La₂AlTe (space group Cmcm, orthorhombic) by r2SCAN+D4 → volume 32.2 Å³/atom
Ag₂Cu₂TiS₄ (space group I4̄2m, tetragonal) by HSE06 → volume 20.2 Å³/atom